Within r2SCAN meta-GGA, a neutral Mn vacancy in L10 MnIr in P4/mmm (Mn-rich) is found to have a formation enthalpy of 3.4 eV. Dilute-limit Si incorporation in Ga4 Mn1 in #229 was studied in r2SCAN meta-GGA (remark: it replaces Ga), where its ΔH_soln (at solute saturation) equals 0.47 eV and its misfit volume ΔV equals -2.8 Å³ per solute atom.